Task: estimate the PBEsol+DMFT at 600 K, paramagnetic result for CaCu3O4 in No. 223 (double counting: following, kelvin: 600).
Answer: largest long-time local moment (z component, paramagnetic DMFT) 0.8 μ_B and maximum root-mean-square z component of the instantaneous local moment in DMFT 0.93 μ_B

Task: estimate the PBEsol+DMFT at 600 K, paramagnetic result for LiMnVI6 in No. 149 (double counting: following, kelvin: 600).
Answer: largest long-time local moment (z component, paramagnetic DMFT) 4.8 μ_B and maximum root-mean-square z component of the instantaneous local moment in DMFT 4.84 μ_B

Task: estimate the PBEsol+DMFT at 600 K with U = 5 eV, paramagnetic result for Li2FeO3 in No. 9 (u: 5.0, double counting: following, kelvin: 600).
Answer: largest long-time local moment (z component, paramagnetic DMFT) 3.7 μ_B and maximum root-mean-square z component of the instantaneous local moment in DMFT 3.86 μ_B

Task: estimate the PBEsol+DMFT at 600 K, paramagnetic result for LiAlVF6 in No. 163 (double counting: following, kelvin: 600).
Answer: largest long-time local moment (z component, paramagnetic DMFT) 3.0 μ_B and maximum root-mean-square z component of the instantaneous local moment in DMFT 3.01 μ_B

Task: estimate the PBEsol+DMFT at 600 K, paramagnetic result for Li6PdBr8 in Fm-3m (double counting: following, kelvin: 600).
Answer: largest long-time local moment (z component, paramagnetic DMFT) 1.3 μ_B and maximum root-mean-square z component of the instantaneous local moment in DMFT 1.47 μ_B

Task: estimate the PBEsol+DMFT at 600 K, paramagnetic result for BaLa2Cr2TiO9 in No. 164 (double counting: following, kelvin: 600).
Answer: largest long-time local moment (z component, paramagnetic DMFT) 2.9 μ_B and maximum root-mean-square z component of the instantaneous local moment in DMFT 3.01 μ_B

Task: estimate the PBEsol+DMFT at 600 K, paramagnetic result for Cs2NaCrCl6 in No. 225 (double counting: following, kelvin: 600).
Answer: largest long-time local moment (z component, paramagnetic DMFT) 3.0 μ_B

Q: What does PBEsol+DMFT at 600 K, paramagnetic give for Cs2MnCrCl6 in No. 139 (double counting: following, kelvin: 600)?
A: The largest long-time local moment (z component, paramagnetic DMFT) is 4.8 μ_B.

Q: What does PBEsol+DMFT at 600 K, paramagnetic give for Y3CrO6 in R3 (double counting: following, kelvin: 600)?
A: The largest long-time local moment (z component, paramagnetic DMFT) is 2.9 μ_B and the maximum root-mean-square z component of the instantaneous local moment in DMFT is 3.08 μ_B.

Q: What does PBEsol+DMFT at 600 K, paramagnetic give for Fe3O4 in No. 74 (double counting: following, kelvin: 600)?
A: The largest long-time local moment (z component, paramagnetic DMFT) is 4.8 μ_B.

Q: What does PBEsol+DMFT at 600 K with a fixed double counting, paramagnetic give for Li2TiS2 in No. 164 (double counting: fixed, kelvin: 600)?
A: The largest long-time local moment (z component, paramagnetic DMFT) is 1.8 μ_B and the maximum root-mean-square z component of the instantaneous local moment in DMFT is 2.09 μ_B.

Task: estimate the PBEsol+DMFT at 600 K, paramagnetic result for CuSO4 in No. 85 (double counting: following, kelvin: 600).
Answer: largest long-time local moment (z component, paramagnetic DMFT) 0.9 μ_B and maximum root-mean-square z component of the instantaneous local moment in DMFT 0.94 μ_B

Task: estimate the PBEsol+DMFT at 600 K, paramagnetic result for CsCoCl4 in No. 88 (double counting: following, kelvin: 600).
Answer: largest long-time local moment (z component, paramagnetic DMFT) 3.7 μ_B and maximum root-mean-square z component of the instantaneous local moment in DMFT 3.72 μ_B

Task: estimate the PBEsol+DMFT at 600 K, paramagnetic result for orthorhombic CuGeO3 (double counting: following, kelvin: 600).
Answer: largest long-time local moment (z component, paramagnetic DMFT) 0.9 μ_B and maximum root-mean-square z component of the instantaneous local moment in DMFT 0.94 μ_B

Task: estimate the PBEsol+DMFT at 600 K, paramagnetic result for elpasolite-type K2LiFeF6 in Fm-3m (double counting: following, kelvin: 600).
Answer: largest long-time local moment (z component, paramagnetic DMFT) 4.8 μ_B and maximum root-mean-square z component of the instantaneous local moment in DMFT 4.83 μ_B

Task: estimate the PBEsol+DMFT at 600 K, paramagnetic result for Co2TiI7 in No. 12 (double counting: following, kelvin: 600).
Answer: largest long-time local moment (z component, paramagnetic DMFT) 2.9 μ_B and maximum root-mean-square z component of the instantaneous local moment in DMFT 2.95 μ_B

Task: estimate the PBEsol+DMFT at 600 K, paramagnetic result for spinel Co2TiO4 in No. 227 (double counting: following, kelvin: 600).
Answer: largest long-time local moment (z component, paramagnetic DMFT) 2.9 μ_B and maximum root-mean-square z component of the instantaneous local moment in DMFT 2.88 μ_B

Q: What does PBEsol+DMFT at 600 K with a fixed double counting, paramagnetic give for NiAs-type NiS (double counting: fixed, kelvin: 600)?
A: The largest long-time local moment (z component, paramagnetic DMFT) is 0.2 μ_B and the maximum root-mean-square z component of the instantaneous local moment in DMFT is 1.11 μ_B.

Q: What does PBEsol+DMFT at 1200 K, paramagnetic give for AlCrO3 in No. 148 (double counting: following, kelvin: 1200)?
A: The largest long-time local moment (z component, paramagnetic DMFT) is 2.9 μ_B and the maximum root-mean-square z component of the instantaneous local moment in DMFT is 3.07 μ_B.

Task: estimate the PBEsol+DMFT at 600 K, paramagnetic result for tetragonal spinel Cu2GeO4 (double counting: following, kelvin: 600).
Answer: largest long-time local moment (z component, paramagnetic DMFT) 0.9 μ_B and maximum root-mean-square z component of the instantaneous local moment in DMFT 0.94 μ_B

Task: estimate the PBEsol+DMFT at 600 K, paramagnetic result for LaCoO3 in No. 8 (double counting: following, kelvin: 600).
Answer: largest long-time local moment (z component, paramagnetic DMFT) 3.7 μ_B and maximum root-mean-square z component of the instantaneous local moment in DMFT 3.72 μ_B

Q: What does PBEsol+DMFT at 600 K, paramagnetic give for VBr3 in P-1 (double counting: following, kelvin: 600)?
A: The largest long-time local moment (z component, paramagnetic DMFT) is 2.1 μ_B.

Task: estimate the PBEsol+DMFT at 600 K, paramagnetic result for CrAsO4 in I41md (double counting: following, kelvin: 600).
Answer: largest long-time local moment (z component, paramagnetic DMFT) 2.9 μ_B and maximum root-mean-square z component of the instantaneous local moment in DMFT 3.07 μ_B

Task: estimate the PBEsol+DMFT at 600 K, paramagnetic result for La2ZnCoO6 in No. 148 (double counting: following, kelvin: 600).
Answer: largest long-time local moment (z component, paramagnetic DMFT) 1.0 μ_B and maximum root-mean-square z component of the instantaneous local moment in DMFT 1.58 μ_B